Simulation summary

At the r2SCAN + one-dimensional multiphonon theory with HSE06 coupling level, an arsenic substitutional on silicon in beta-silicon nitride (spin magnetic moments of 0 and 1 μB in charge states +1 and 0, respectively) (remark: one charge is never the lowest (negative U); other routes probably dominate; depends on where the coupling is taken; such values missed their lab check badly, and real capture can be far faster) shows a direct multiphonon capture cross-section at 300 K (electron capture at charge +1) of 4e-15 cm².

At the transition-state theory on optB88-vdW//r2SCAN+rVV10 level, the reaction [C4H3S]* + Ru(tmm)(CO)3 → [C4H3S]Ru(tmm)(CO)2* + CO (Ru(tmm)(CO)3 = tricarbonyl(trimethylenemethane)ruthenium) at a full inhibitor layer of thiophene (bound by thiophene → C4H3S* + ½ H2; 3.9 per nm²), less one molecule per cell, on bare TiN(100) (1.78 nm² cell, gas at 10 Pa) (remark: not checked against measurements; an unconfirmed saddle; other bonds change too; with estimated vibrations) shows a log10 of the reverse rate constant in s⁻¹ (250 °C) of 5.0.

At the RPBE//r2SCAN+rVV10 level, the etch step *Nb + *F → NbF(g) (the Nb is an adatom, and takes F from the terrace) on Nb(110) with 0.8×10¹⁴ F/cm² on its terrace (lateral cell area of 1.23 nm²) (remark: not checked against measurements; the open-shell product is less sure) shows a reaction energy (to the separated products) of 4.41 eV and a desorption energy of the gaseous product (from its lowest adsorbed form found) of 4.36 eV.

At the LAK on r2SCAN geometries level, Si-doped GaAs (F-43m, 6.25% of Ga sites substituted, 1.4×10²¹ cm⁻³) (periodically repeated neutral dopants, lattice constants fixed at the undoped r2SCAN values, no SOC) (remark: not checked against measurements) shows a dopant scattering potential for electrons (rms matrix element times cell volume, between states 1.11 Å⁻¹ apart and 0.41 eV from the band edge) of 32 eV Å³.

At the ωB97M-V//ωB97X-D3(BJ) level, Pt(PF3)3 + HCl → PtHCl(PF3)3 (gas phase, oxidative addition) (remark: this method missed its lab check on transition metals' reaction enthalpies; the path may end in a higher isomer of the product) shows a reaction enthalpy at 298 K of -22.3 kJ/mol, a Gibbs energy of reaction at 100 °C and 1 bar of 34.6 kJ/mol, a Gibbs energy of reaction at 200 °C and 1 bar of 50.5 kJ/mol, a Gibbs energy of reaction at 300 °C and 1 bar of 66.4 kJ/mol and a Gibbs energy of reaction at 400 °C and 1 bar of 82.3 kJ/mol.

At the r2SCAN meta-GGA level, the nitrogen-phosphorus pair (N_{Se}–P_{Se}) in 2H-tungsten diselenide (2H, expt. lattice, 0 charge state) shows a Bader charge of Se (one atom 3.5 Å from the defect's centre) of -0.52 e, a Bader charge of W (one atom 3.6 Å from the defect's centre) of 1.09 e, a Bader charge of Se (one atom 4.0 Å from the defect's centre) of -0.56 e, a Bader charge of Se (mean over 2 atoms 4.3 Å from the defect's centre) of -0.56 e, a Bader charge of Se (mean over 2 atoms 4.4 Å from the defect's centre) of -0.55 e and a Bader charge of Se (one atom 4.9 Å from the defect's centre) of -0.55 e.

At the r2SCAN meta-GGA level, an ordered alloy with Ga on 1 of 4 In sites in InP [F-43m] (neutral In3GaP4 cell of symmetry P-43m, in tension along [111], other stresses relaxed) shows a shortest Ga-P distance (among the unstrained crystal's neighbours, at the highest stress) of 2.39 Å, a longest Ga-P distance (among the unstrained crystal's neighbours, at the highest stress) of 2.87 Å, a shortest In-P distance (among the unstrained crystal's neighbours, at the highest stress) of 2.56 Å and a longest In-P distance (among the unstrained crystal's neighbours, at the highest stress) of 2.80 Å.

According to rev-vdW-DF2, cyclo[CH(CH3)CH2CH2CH2CH2] adsorbed on Al/Sc-terminated Al3Sc(111) has a zero-point energy change on adsorption of -0.01 eV, a net Bader charge on the adsorbate of -0.10 e, a work function change on adsorption (one adsorbate per 1.16 nm²) of -0.27 eV and a highest harmonic wavenumber of the adsorbate of 2995 cm-1.